Calculated properties

Compound	Space group	System	Functional	Remark	Result
monoclinic AuZn5	P2_1/m, No. 11	-	DFT (r2SCAN)	-	D(E) averaged from about 0.4 eV below to about 0.4 eV above EF 0.243 states/eV per atom
monoclinic Ag2Au7In2	C2/m, No. 12	-	DFT (LDA)	-	D(E) averaged from about 0.4 eV below to about 0.4 eV above EF 0.291 states/eV per atom
orthorhombic CN2O3Ti12	Cmm2, No. 35	at 2.5 GPa	DFT-PBEsol	-	D(E) averaged from about 0.4 eV below to about 0.4 eV above EF 0.535 states/eV per atom
LaCuSb2O7Cl	P4/mmm	at 6 GPa	DFT (r2SCAN)	doubtful: the average over energy may be far from the value at the Fermi level itself, and can even change the other way	D(E) averaged from about 0.4 eV below to about 0.4 eV above EF 0.082 states/eV per atom
monoclinic NiPtSi2	Pm, No. 6	+1.6% biaxial strain in the (001) plane, other dimensions held	DFT (r2SCAN)	-	D(E) averaged from about 0.4 eV below to about 0.4 eV above EF 0.275 states/eV per atom; strain-induced change in total energy 8.645 meV/atom; average in-plane stress (tensile positive) 6.229 GPa
monoclinic C5Ge7Pb4	Pm, No. 6	at 5 GPa	vdW-DF-C09	-	D(E) averaged from about 0.4 eV below to about 0.4 eV above EF 0.277 states/eV per atom
tetragonal CrNi	P4/mmm, No. 123	on the lattice of CrPt	DFT (LDA)	-	D(E) averaged from about 0.4 eV below to about 0.4 eV above EF 1.508 states/eV per atom; largest atomic spin magnetic moment 1.944 Bohr magnetons; magnetocrystalline anisotropy energy (positive for an easy axis) 0.032 meV/atom; MCA energy density (+ easy axis, − easy plane) 0.382 MJ/m³; orbital contribution to the magnetic moment of the most magnetic element -0.011 Bohr magnetons
monoclinic As4SSc6Te	C2/m, No. 12	-	DFT-PBEsol	-	D(E) averaged from about 0.4 eV below to about 0.4 eV above EF 0.343 states/eV per atom
tetragonal Co9Ga2Zn	P4/mmm, No. 123	on the lattice of Cu9ZnGa2	DFT-PBEsol	-	D(E) averaged from about 0.4 eV below to about 0.4 eV above EF 1.486 states/eV per atom; spin polarization P close to the Fermi level -81.55 %; largest atomic spin magnetic moment 1.614 Bohr magnetons
PbAs	C2/m	-1.5% uniaxial strain along [001]	optB88-vdW	-	D(E) averaged from about 0.4 eV below to about 0.4 eV above EF 0.211 states/eV per atom
trigonal Bi2Ge2S5	P-3m1, No. 164	P-3m1 order with 14% unlike pairs	r²SCAN+rVV10	-	D(E) averaged from about 0.4 eV below to about 0.4 eV above EF 0.176 states/eV per atom; E_rel (reference: P-3m1 ordering, 29% unlike pairs) 31.27 meV/atom
orthorhombic Al6CuNi2Pt3	Cmmm, No. 65	-2.25% biaxial strain in the (001) plane	DFT (r2SCAN)	-	D(E) averaged from about 0.4 eV below to about 0.4 eV above EF 0.352 states/eV per atom; strain-induced change in total energy 2.761 meV/atom; average in-plane stress (tensile positive) -1.609 GPa